First-principles data

We ran harmonic transition-state theory on r2SCAN+rVV10//rev-vdW-DF2 on the reaction Pt(CH3)2(CO)2* → Pt(CH3)(CO)2* + CH3* on Si-terminated PtSi(011) (axes b < a < c) precovered with 5.7 I per nm² (surface cell area 1.58 nm²) (remark: the same calculation in rev-vdW-DF2 missed its lab check on clean surfaces' barriers; the surface itself rearranges; the layer rearranges into a higher form than its reference, and a lower one may exist; may be too fast, as any rise to the separated fragments isn't counted) and found that its log10 of the forward rate constant in s⁻¹ (200 °C) is -7.5, its log10 of the forward rate constant in s⁻¹ (300 °C) is -4.2, its log10 of the forward rate constant in s⁻¹ (400 °C) is -1.9 and its log10 of the reaction probability per collision from the gas (300 °C, if the layer doesn't block it) is -17.1.
When HCl* → Cl* + H* on IrAl(110) (Al/Ir-terminated) with 7.8 Cl/nm² preadsorbed (surface cell area 1.02 nm²) is calculated with harmonic transition-state theory on rev-vdW-DF2 (remark: this method missed its lab check on clean surfaces' barriers; the barrier may be too high, as the path starts above the reactants' lowest state; the layer rearranges into a higher form than its reference, and a lower one may exist), the log10 of the forward rate constant in s⁻¹ (200 °C) is 3.6, the log10 of the forward rate constant in s⁻¹ (300 °C) is 4.9, the log10 of the forward rate constant in s⁻¹ (400 °C) is 5.8 and the log10 of the reaction probability per collision from the gas (300 °C, if the layer doesn't block it) is -7.8.